ZnBe₂S₃ (space group No. 44), lithium substitutional on beryllium
functional: r²SCAN, against HSE06's band edges
dopant acceptor level above the valence-band top: 0.61 eV
defect's deepest level, from the nearer band edge: 0.61 eV